{"formula": "indium gallium antimonide In5Ga2Sb7", "sg": "I-4m2, No. 119", "xc": "hybrid DFT (HSE06)", "remark": "doubtful: it includes the strain energy of another functional's geometry", "formation energy [eV/atom]": -0.22}
{"formula": "Na2SnZrSe4", "sg": "P2/m", "xc": "rSCAN", "remark": "doubtful: it includes the strain energy of another functional's geometry", "formation energy [eV/atom]": -1.23}
{"formula": "Te4AsP3I4", "sg": "P3m1, No. 156", "xc": "r2SCAN+D3(BJ)", "formation energy [eV/atom]": -0.10}
{"formula": "K3InBr4", "sg": "I4/mmm", "xc": "optB86b-vdW", "remark": "doubtful: it includes the strain energy of another functional's geometry", "formation energy [eV/atom]": -1.73}
{"formula": "lead germanide PbGe3", "sg": "R-3m, No. 166", "xc": "r2SCAN+rVV10", "formation energy [eV/atom]": 0.18}
{"formula": "Cd6SeSTe4", "sg": "C2, No. 5", "xc": "rVV10", "remark": "doubtful: it includes the strain energy of another functional's geometry", "formation energy [eV/atom]": -0.37}
{"formula": "BeMgGeTe4", "sg": "I-4, No. 82", "xc": "WC", "formation energy [eV/atom]": -0.31}
{"formula": "yttrium platinum boride YPt3B", "sg": "P4mm, No. 99", "xc": "DFT (r2SCAN)", "formation energy [eV/atom]": -1.01}
{"formula": "Mg2CdPd3Zn2", "sg": "Immm", "xc": "rev-vdW-DF2", "remark": "doubtful: it includes the strain energy of another functional's geometry", "formation energy [eV/atom]": -0.51}
{"formula": "cesium sodium arsenide CsNa2As", "sg": "Fm-3m, No. 225", "xc": "AM05", "formation energy [eV/atom]": -0.23}
{"formula": "calcium iron cobalt silicide Ca2Fe3CoSi4", "sg": "C222, No. 21", "xc": "DFT-PBEsol", "formation energy [eV/atom]": -0.56}
{"formula": "sodium gold hydride Na2AuH5", "sg": "I4mm, No. 107", "xc": "PET-OMAD-S (machine-learned potential)", "formation energy [eV/atom]": -0.15}
{"formula": "GaB4As4Sb", "sg": "I-4, No. 82", "xc": "PET-OMAD-S (machine-learned potential)", "formation energy [eV/atom]": 0.06}
{"formula": "half-Heusler ZrIrAs", "xc": "MS0", "formation energy [eV/atom]": -1.02}
{"formula": "Al2Ge2O7", "sg": "C2/m, No. 12", "xc": "DFT (r2SCAN)", "formation energy [eV/atom]": -2.43}
{"formula": "HfIrPdIn intermetallic", "sg": "F-43m, No. 216", "xc": "hybrid DFT (HSE06)", "formation energy [eV/atom]": -0.82}
{"formula": "SrTi2Ir3", "sg": "P4/mmm", "xc": "vdW-DF", "remark": "doubtful: it includes the strain energy of another functional's geometry", "formation energy [eV/atom]": -0.72}
{"formula": "Bi2Te2O7", "sg": "C2/m, No. 12", "xc": "DFT (LDA)", "remark": "doubtful: it relaxed to a cell whose proportions differ from the given one's by over 8%", "formation energy [eV/atom]": -1.45}
{"formula": "K2NaAuF6", "sg": "Fm-3m", "xc": "hybrid DFT (HSE06)", "remark": "doubtful: a missing or small moment may come from starting with too little spin, or none", "formation energy [eV/atom]": -1.98}
{"formula": "zirconium boride Zr2B", "sg": "R3m, No. 160", "xc": "DFT-PBEsol", "formation energy [eV/atom]": -0.50}
{"formula": "titanium phosphide Ti2P", "sg": "P-62m, No. 189", "xc": "hybrid DFT (HSE06)", "remark": "doubtful: it includes the strain energy of another functional's geometry", "formation energy [eV/atom]": -1.20}
{"formula": "LaTiPt2Ga intermetallic", "sg": "I-4m2, No. 119", "xc": "optB86b-vdW", "formation energy [eV/atom]": -0.96}
{"formula": "barium strontium tin germanide BaSr3SnGe3", "sg": "Pmm2, No. 25", "xc": "DFT-PBEsol", "formation energy [eV/atom]": -0.66}
{"formula": "FeRu3Si4", "sg": "Im-3m", "xc": "r2SCAN+rVV10", "remark": "doubtful: it includes the strain energy of another functional's geometry", "formation energy [eV/atom]": -0.51}